InCu2BS4 in I-4 was studied in SevenNet-0 (machine-learned potential), where its formation energy equals -0.4 eV/atom.
Al4AuCuHf6 in I4/mmm was studied in DFT-HSE06, where its formation energy equals -0.3 eV/atom.